r²SCAN+U gives rhombohedral FeAuF6 [R-3] a rms displacement along one axis at 0 K (Fe) of 0.040 Å, a rms displacement along one axis at 0 K (Au) of 0.031 Å and a rms displacement along one axis at 0 K (F) of 0.066 Å.
r²SCAN+rVV10 predicts that monoclinic SbAsO4 [P21/m] has a nearest neighbours (As–O) of 1.67 Å and a nearest neighbours (Sb–O) of 2.00 Å.
DFT-r2SCAN gives Mg2ZnO3 [Cmc21] an energy of formation of -2.46 eV per atom.
r²SCAN and r²SCAN+rVV10 predicts that rhombohedral ordered Ba0.5Sr0.5Te0.5Se0.5 [R3m] (remark: signs depend on the cell's orientation) has an ions' part of the Pockels coefficient (r51) of 0.16 pm/V, an ions' part of the Pockels coefficient (r13) of 0.14 pm/V, an ions' part of the Pockels coefficient (r22) of 0.03 pm/V and an ions' part of the Pockels coefficient (r33) of 0.35 pm/V.
DFT-r2SCAN predicts that B2 LaHg has a mean phonon frequency (La) of 77 cm-1 and a mean phonon frequency (Hg) of 49 cm-1.
HSE06+SOC gives orthorhombic CoAs2 [Pnnm] a undoped carriers of each sign (300 K) of 8.9e+21 per cm³, a undoped carriers of each sign (600 K) of 8.9e+21 per cm³ and a undoped carriers of each sign (900 K) of 9e+21 per cm³.
DFT-r2SCAN predicts that GaAlTeO6 [P42nm] has a refractive indices for light polarised (across c) of 1.920 and a refractive indices for light polarised (along c) of 1.997.
DFT-r2SCAN gives tetragonal Rh2ZrIn [I4/mmm] a plasma energy of 4.5 eV, a root mean square Fermi speed of 0.67 ×10⁶ m/s, a coupling weighted logarithmic mean phonon energy of 14 meV, a coupling weighted root mean square phonon energy of 16 meV, a lambda times mean square phonon energy of 57 meV² and a phonon energy below which half of lambda lies of 15 meV.